Computed values

hydroxylated (101) face of α-cristobalite SiO2 with 4.9 OH nm⁻² present as single silanols, band of the Si-O stretch of OH bonded to Si (mixed with the motion of the slab's own bonds; the higher in wavenumber of 2 such; one mode per cell) at the reacting site before the step O-HfCl3* + O → O-HfOCl2* + Cl (earlier: HfCl4 binds at O-H and loses Cl as HCl), in-plane cell area of 1.6 nm²
functional: rev-vdW-DF2
avg. bond length (stretching bonds): 1.625 Å